Calculated properties

crystal  symmetry  system  functional  remark  result
CrTi₆Te  Pm3̄  -  DFT (r2SCAN)  -  net spin moment 0.00 Bohr magnetons per atom
MoSiC2  P63mc  -  DFT (r2SCAN)  -  G 170 GPa; Young's modulus 422 GPa
VMg₂Se₄F  P1̄  -  r2SCAN+rVV10  -  E_form -1.43 eV per atom
Ge₂C  P4₂/ncm  -  DFT (r2SCAN)  -  E_form 0.40 eV per atom
HoMnFeCP  C2/m  -  DFT (r2SCAN)  4f moments left out  maximum local moment m_max 2.31 μB; spontaneous magnetization 0.00 T; magnitude of the spin polarization at the Fermi level 0.00 %; lowest energy among non-FM spin configurations, referenced to FM -15 meV per magnetic atom
Mn₃Lu₂Si  R3̄m  -  DFT (r2SCAN)  -  E_form -0.33 eV per atom
Re₃Se₄Cl  P1̄  -  r2SCAN+rVV10  -  mass per unit volume 8.49 g/cm^3; energy above the lowest-energy combination of other phases -35 meV per atom; cohesive energy (E_coh) 5.09 eV per atom
BiTl₉Te₆  I4/m  (101) surface plane  r2SCAN+rVV10  -  surface energy σ 0.32 J/m²